Crystal, Symmetry, Case, Functional, Remark, Density of states within about 0.4 eV of the Fermi energy [states/eV per atom]
Zr2InC MAX phase, -, "Vac_In⁰, 32-atom cell", PBEsol, -, 0.423
fluorite-type CoSi2, -, "Co_i⁰, 24-atom cell", BLYP, -, 0.345
PdPt2Ni3Ge2Si, Pm, -, r²SCAN, -, 0.255
ThIr3B2, P6/mmm, "Pd_Ir, 1 in 18", PBEsol, -, 0.373
PtPdSi, Amm2, -, PBEsol, -, 0.202
Co2GaAl2, P3m1, "Si_Al (6-fold site), 1 in 12", LDA, -, 0.700
Ta2W2CN3, Cmm2, -, r²SCAN, -, 0.236
fluorite-type LuH2, Fm-3m, -, r²SCAN+rVV10, -, 0.182
NiAl7, C2/m, "H_i⁰, 32-atom cell", r²SCAN, -, 0.332
ZrScAg6, P-6m2, -, r²SCAN, -, 0.706
TaWAl10, P312, "Vac_Al⁰ (site 1 of 5), 36-atom cell", PBE, doubtful, 0.401
HfZr2N3, P-6m2, "W_Hf, 16.7% W", optB88-vdW, -, 0.279
W2AlSi3, P4mm, -, PBE, -, 0.331
NbCu2, Fd-3m, "neutral Nb-on-Cu antisite, 24-atom cell", PBEsol, -, 1.073
InBi, F-43m, -, r²SCAN, -, 0.077
Nb3CN2, P-6m2, "Vac_N⁰, 24-atom cell", PBE, -, 0.371